Mo in Im-3m ((112)[-1-11] shear at a constant hydrostatic pressure of 8 GPa, other stress components relaxed, stress and strain relative to the hydrostatic state) was studied in DFT-r2SCAN, where its shortest Mo-Mo distance (among the unstrained crystal's neighbours, at the highest stress) equals 2.6 Å and its longest Mo-Mo distance (among the unstrained crystal's neighbours, at the highest stress) equals 3.38 Å.